Within DFT (r2SCAN), ScTiGe in I4/mmm is found to have an electrons per atom (filled shells, Ge 4p) of 3.4 and a band centre from the Fermi level (filled shells, Ge 4p) of -2.59 eV.